{"compound": "zinc-blende SiGe", "system": "palladium substituting for silicon (Pd_{Si}), an ordered alloy, charge +1, spin 1/2, about C3v symmetry, nucleus: Pd with 4 Ge at 2.43 to 2.45 Å, part of the defect, 2.43 Å from the atom with the most spin", "method": "r²SCAN on HSE06 geometries", "remark": "transition-metal guests' couplings missed their lab check; sensitive to the k-mesh; rough, as it's sensitive to the k-mesh; the orbital term is left out, and may be large", "isotropic ¹⁰⁵Pd hyperfine coupling a [MHz]": 4.63, "axial ¹⁰⁵Pd hyperfine coupling b (A∥ = a + 2b) [MHz]": -20.4}